Computed values

According to r2SCAN+rVV10, Ca2MnCl6 (R-3) has a formation energy of -2.4 eV/atom.
According to LDA, Bi4Te3 (R-3m) (remark: doubtful: it includes the strain energy of another functional's geometry) has a formation energy of -0.2 eV/atom.
At the MACE-MPA-0 (machine-learned potential) level, BaGe7P12 (R-3) shows a formation energy of -0.2 eV/atom.
At the PBEsol level, CuPTe3 (Cmc21) shows a formation energy of 0.1 eV/atom.
At the r2SCAN level, Zn3Be2S4Se (I-4m2) shows a formation energy of -1.0 eV/atom.
According to MS-PBEl, VRhCoPt (Pmmm) (remark: doubtful: it includes the strain energy of another functional's geometry) has a formation energy of -0.5 eV/atom.
According to BLYP, Co2Ga2Ge (P-3m1) (remark: doubtful: it includes the strain energy of another functional's geometry) has a formation energy of 0.0 eV/atom.
At the r2SCAN level, YF3 (P63/mmc) shows a formation energy of -4.5 eV/atom. As measured, YF3 (Pnma) has a formation enthalpy of -1718.8 kJ/mol (298 K).
According to PBEsol, BaSiSb2O8 (C2/m) has a formation energy of -1.9 eV/atom.
At the r2SCAN level, Ru7Ge3Si (P-6m2) shows a formation energy of 0.0 eV/atom.
At the HSE06 level, RbKNaP (P63mc) shows a formation energy of -0.3 eV/atom.
According to PBEsol, Y2Zr2S7 (Fd-3m) has a formation energy of -1.7 eV/atom.
According to PBEsol, FeRhPd2 (P4/mmm) has a formation energy of 0.0 eV/atom.
According to MACE-MPA-0 (machine-learned potential), FePt3B4 (Pmm2) has a formation energy of 0.1 eV/atom.
According to LDA, InBAs2 (R3m) (remark: doubtful: it includes the strain energy of another functional's geometry) has a formation energy of 0.2 eV/atom.
According to r2SCAN, AgCuSnTe3 (P21/m) has a formation energy of -0.1 eV/atom.
According to N12, Cd2Hg2ZnSe5 (I-4m2) has a formation energy of -0.4 eV/atom.
According to PET-OMat-S (machine-learned potential), ZnNi5 (R32) has a formation energy of -0.1 eV/atom.
According to PBEsol, WCu5 (P-62m) has a formation energy of 0.3 eV/atom.
At the optB88-vdW level, LaNiO4 (P-1) (remark: doubtful: it includes the strain energy of another functional's geometry) shows a formation energy of -2.0 eV/atom.
At the RPA@r2SCAN level, B2Al2NP3 (P3m1) shows a formation energy of -0.6 eV/atom.
According to PBEsol, Pt7In (Fm-3m) has a formation energy of -0.2 eV/atom.
At the LDA level, Al2SbAs (R-3m) (remark: doubtful: it includes the strain energy of another functional's geometry) shows a formation energy of -0.1 eV/atom.
According to vdW-DF-cx, SnHg2STe2 (P3m1) has a formation energy of -0.2 eV/atom.
According to SOGGA11, Ag5Au3 (P4/mmm) has a formation energy of 0.0 eV/atom.
According to RPA@r2SCAN, Li2MgCl4 (Cmmm) has a formation energy of -2.1 eV/atom.
At the LDA level, NiCoSe3 (Cmc21) (remark: doubtful: it includes the strain energy of another functional's geometry) shows a formation energy of -0.2 eV/atom.
At the r2SCAN level, La3LuSc2O9 (P3m1) shows a formation energy of -3.7 eV/atom.
At the PBEsol level, LiLaTe2 (R-3m) shows a formation energy of -1.3 eV/atom.
At the AM05 level, Ba3Tl2O6 (I4/mmm) (remark: doubtful: it includes the strain energy of another functional's geometry) shows a formation energy of -1.7 eV/atom.
According to LAK, TiCrP8 (C2) (remark: doubtful: it includes the strain energy of another functional's geometry) has a formation energy of -0.3 eV/atom.
At the PBEsol level, SrNiYTaO6 (F-43m) shows a formation energy of -2.5 eV/atom.